DFT results

bare TiN(100), reaction benzaldehyde → C7H5O* + H* (by C-H scission, on the surface's metal atoms), 1.16 nm² cell, gas at 10 Pa; transition-state theory on r2SCAN+rVV10 (remark: this method missed its lab check on sticking probabilities); Arrhenius activation energy referenced to the adsorbed state at 250 °C 1.83 eV; log10 of the frequency factor for reaction of the adsorbed molecule in s⁻¹ at 250 °C 13.6; log10 of the first-order rate constant for reaction of the adsorbed species, in s⁻¹, at 250 °C -4.0; log10 of the reactive uptake coefficient at 250 °C -1.2
4H-SiC(0001) with 1 ML of H (one atop each surface Si), reaction Si-H* + MoOCl4 → Si-(MoOCl4·H)*, lateral cell area 0.98 nm², under 10 Pa of gas; transition-state theory on rev-vdW-DF2//r2SCAN+rVV10 (remark: this method missed its lab check on sticking probabilities; an electron probably moves on adsorption; on the hexagonally stacked one of this polytype's two terraces); Arrhenius activation energy referenced to the adsorbed state at 250 °C 1.50 eV; log10 of the first-order rate constant for reaction of the adsorbed species, in s⁻¹, at 250 °C -2.9; log10 of the gross forward rate per site in s⁻¹ at 250 °C, not corrected for the reverse reaction -12.5
amorphous SiO₂ with 4.1 OH/nm², reaction Ru(cymene)(chd) → Ru(cymene)* + chd (with further changes of bonds; Ru(cymene)(chd) = (1,3-cyclohexadiene)(p-cymene)ruthenium), lateral cell area 1.45 nm², under 10 Pa of gas; transition-state theory on rev-vdW-DF2//r2SCAN+rVV10 (remark: this method missed its lab check on sticking probabilities; a lower path may exist; one patch of a glass that a learned potential made; other bonds change too; the products lie above the transition state; the saddle may be that of another motion; the slab has a lower form; with estimated vibrations); Arrhenius activation energy referenced to the adsorbed state at 250 °C 1.64 eV; log10 of the first-order rate constant for reaction of the adsorbed species, in s⁻¹, at 250 °C -3.7; log10 of the reactive uptake coefficient at 250 °C -13.6
amorphous Al₂O₃ with 7.2 OH/nm², reaction O-H* + GaCl3 → O-GaCl2* + HCl at a full inhibitor layer of (dimethylamino)trimethylsilane (bound by SiMe3(NMe2) + H* → SiC3H9* + C2H7N; 2.7 per nm²), lateral cell area 1.11 nm², under 10 Pa of gas; transition-state theory on HSE06-D3(BJ)//r2SCAN+rVV10 (remark: not checked against measurements; one patch of a glass that a learned potential made; the slab has a lower form; with estimated vibrations); Arrhenius activation energy referenced to the adsorbed state at 250 °C 1.22 eV; log10 of the first-order rate constant for reaction of the adsorbed species, in s⁻¹, at 250 °C 1.4; log kb (base 10, backward reaction, s⁻¹) at 250 °C 10.2; log10 of the reactive uptake coefficient at 250 °C -3.2
a-Si₃N₄ with 4.3 NH₂/nm² and 4.3 NH/nm², reaction N-H* + Ru(EtCp)2 → N-Ru(EtCp)* + EtCpH (Ru(EtCp)2 = bis(ethylcyclopentadienyl)ruthenium) at a full inhibitor layer of acetic acid (bound by AcOH + NH2* → C2H3O2* + NH3; 4.3 per nm²), less one molecule per cell,, lateral cell area 1.16 nm², under 10 Pa of gas; transition-state theory on rev-vdW-DF2//r2SCAN+rVV10 (remark: not checked against measurements; a spectator ligand has slipped on or left its metal; an unconfirmed saddle; its edge-sharing tetrahedra may be unusually reactive; one patch of a glass that a learned potential made; the slab has a lower form; with estimated vibrations); Arrhenius activation energy referenced to the adsorbed state at 250 °C 2.93 eV; log10 of the first-order rate constant for reaction of the adsorbed species, in s⁻¹, at 250 °C -15.2; log kb (base 10, backward reaction, s⁻¹) at 250 °C 6.0; log10 of the reactive uptake coefficient at 250 °C -26.8
AlN(0001) with every outermost Al atom capped, 75% by NH₂ and 25% by NH₃, reaction N-H* + RuCp2 → N-Ru(C5H5)* + CpH (RuCp2 = bis(cyclopentadienyl)ruthenium), lateral cell area 1.00 nm², under 10 Pa of gas; transition-state theory on HSE06-D3(BJ)//r2SCAN+rVV10 (remark: r2SCAN+rVV10 missed its lab check on sticking probabilities; the polar slab has an unscreened field); Arrhenius activation energy referenced to the adsorbed state at 250 °C 3.66 eV; log10 of the first-order rate constant for reaction of the adsorbed species, in s⁻¹, at 250 °C -22.4; log kb (base 10, backward reaction, s⁻¹) at 250 °C 12.6; log10 of the reactive uptake coefficient at 250 °C -34.0
tungsten (110) surface with an ordered (2×1) oxygen adlayer in three-fold hollows at half-monolayer coverage, reaction BuSH → SBu* + H* (by S-H scission, on the surface's metal atoms; BuSH = butanethiol), lateral cell area 1.13 nm², under 10 Pa of gas; transition-state theory on r2SCAN+rVV10 (remark: this method missed its lab check on sticking probabilities); Arrhenius activation energy referenced to the adsorbed state at 250 °C 0.25 eV; log10 of the frequency factor for reaction of the adsorbed molecule in s⁻¹ at 250 °C 12.8; log10 of the first-order rate constant for reaction of the adsorbed species, in s⁻¹, at 250 °C 10.3; log kb (base 10, backward reaction, s⁻¹) at 250 °C -2.7; log10 of the reactive uptake coefficient at 250 °C 0.0
bare Cu(111) surface, reaction Ru(dmbd)(CO)3 → Ru(dmbd)(CO)2* + CO* (Ru(dmbd)(CO)3 = tricarbonyl(2,3-dimethylbutadiene)ruthenium) at a full inhibitor layer of 3-hexyne (bound by hexyne → C6H9* + ½ H2; 2.7 per nm²), less one molecule per cell,, lateral cell area 1.48 nm², under 10 Pa of gas; transition-state theory on rev-vdW-DF2//r2SCAN+rVV10 (remark: not checked against measurements; from a constrained structure, not a true saddle; the inhibitors move aside, over an unknown barrier; the top may be a constrained point on the way into the layer; with estimated vibrations); Arrhenius activation energy referenced to the adsorbed state at 250 °C 1.30 eV; log10 of the first-order rate constant for reaction of the adsorbed species, in s⁻¹, at 250 °C -0.4; log kb (base 10, backward reaction, s⁻¹) at 250 °C 6.5; log10 of the gross forward rate per site in s⁻¹ at 250 °C, not corrected for the reverse reaction -8.8
bare Ru(0001) surface, reaction [C4H9S]* + Ru(PhEt)(Et-chd) → [C4H9S]Ru(PhEt)* + Et-chd (Ru(PhEt)(Et-chd) = (1-ethyl-1,4-cyclohexadiene)(ethylbenzene)ruthenium) at a full inhibitor layer of butanethiol (bound by BuSH → C4H9S* + ½ H2; 5.7 per nm²), lateral cell area 1.57 nm², under 10 Pa of gas; transition-state theory on rev-vdW-DF2//r2SCAN+rVV10 (remark: not checked against measurements; from a constrained structure, not a true saddle; its electronic state is in doubt; with estimated vibrations); Arrhenius activation energy referenced to the adsorbed state at 250 °C 7.43 eV; log10 of the first-order rate constant for reaction of the adsorbed species, in s⁻¹, at 250 °C -56.6; log10 of the reactive uptake coefficient at 250 °C -71.9
Cl-capped silicon (100)-(2×1) surface, one Cl on each atom of the dimers, reaction Cl* + PH3 → PH2* + HCl, lateral cell area 1.18 nm², under 10 Pa of gas; transition-state theory on HSE06-D3(BJ)//r2SCAN+rVV10 (remark: r2SCAN+rVV10 missed its lab check on sticking probabilities); Arrhenius activation energy referenced to the adsorbed state at 250 °C 0.79 eV; log10 of the first-order rate constant for reaction of the adsorbed species, in s⁻¹, at 250 °C 2.4; log kb (base 10, backward reaction, s⁻¹) at 250 °C 12.0; log10 of the reactive uptake coefficient at 250 °C -10.3
amorphous HfO₂ with 6.7 OH/nm², reaction O-H* + HfCl4 → O-HfCl3* + HCl, lateral cell area 1.19 nm², under 10 Pa of gas; transition-state theory on rev-vdW-DF2//r2SCAN+rVV10 (remark: this method missed its lab check on sticking probabilities; one patch of a glass that a learned potential made); Arrhenius activation energy referenced to the adsorbed state at 250 °C 0.94 eV; log10 of the first-order rate constant for reaction of the adsorbed species, in s⁻¹, at 250 °C 3.4; log kb (base 10, backward reaction, s⁻¹) at 250 °C 10.6; log10 of the reactive uptake coefficient at 250 °C 0.0
w-CoO(0001) with a bridging OH density of 5.7 × 10¹⁴ cm⁻² (Co native oxide model), reaction [C2H3O2]* + Ru(tmm)(CO)3 → [C2H3O2]Ru(tmm)(CO)2* + CO (Ru(tmm)(CO)3 = tricarbonyl(trimethylenemethane)ruthenium) at a full inhibitor layer of acetic acid (bound by AcOH + OH* → C2H3O2* + H2O; 5.7 per nm²), lateral cell area 1.40 nm², under 10 Pa of gas; transition-state theory on rev-vdW-DF2//r2SCAN+rVV10 (remark: not checked against measurements; an unconfirmed saddle; this method nearly closes the oxide's gap; with estimated vibrations); Arrhenius activation energy referenced to the adsorbed state at 250 °C 2.15 eV; log10 of the first-order rate constant for reaction of the adsorbed species, in s⁻¹, at 250 °C -7.7; log kb (base 10, backward reaction, s⁻¹) at 250 °C 8.8; log10 of the reactive uptake coefficient at 250 °C -22.9
bare Mo(110), reaction Mo(NMe2)4 → C8H23MoN4* + H* (by C-H scission; Mo(NMe2)4 = tetrakis(dimethylamido)molybdenum) at a full inhibitor layer of acetylacetone (enol) (bound by Hacac → C5H7O2* + ½ H2; 3.3 per nm²), 1.54 nm² cell, gas at 10 Pa; transition-state theory on optB88-vdW//r2SCAN+rVV10 (remark: not checked against measurements; an unconfirmed saddle; with estimated vibrations); Arrhenius activation energy referenced to the adsorbed state at 250 °C 2.10 eV; log10 of the first-order rate constant for reaction of the adsorbed species, in s⁻¹, at 250 °C -10.8; log10 of the reactive uptake coefficient at 250 °C -21.9
disordered RuO₂/Ru(0001) with 3.8 OH nm⁻², a stand-in for ruthenium's native oxide, reaction OH* + BuSH → SBu* + H2O (BuSH = butanethiol), lateral cell area 1.57 nm², under 10 Pa of gas; transition-state theory on r2SCAN+rVV10 (remark: this method missed its lab check on sticking probabilities; one patch of a glass that a learned potential made); Arrhenius activation energy referenced to the adsorbed state at 250 °C 0.89 eV; log10 of the frequency factor for reaction of the adsorbed molecule in s⁻¹ at 250 °C 12.9; log10 of the first-order rate constant for reaction of the adsorbed species, in s⁻¹, at 250 °C 4.3; log kb (base 10, backward reaction, s⁻¹) at 250 °C 1.3; log10 of the reactive uptake coefficient at 250 °C 0.0
bare C54-TiSi2(001), reaction MoCl5 → MoCl4* + Cl* at a full inhibitor layer of acetylacetone (enol) (bound by Hacac → C5H7O2* + H*; 2.6 per nm²), less one molecule per cell,, 1.57 nm² cell, gas at 10 Pa; transition-state theory on optB88-vdW//r2SCAN+rVV10 (remark: not checked against measurements; from a constrained structure, not a true saddle; the inhibitors move aside, over an unknown barrier; the slab has a lower form; with estimated vibrations); Arrhenius activation energy referenced to the adsorbed state at 400 °C 0.36 eV; log10 of the first-order rate constant for reaction of the adsorbed species, in s⁻¹, at 400 °C 10.5; log10 of the gross forward rate per site in s⁻¹ at 400 °C, not corrected for the reverse reaction 4.1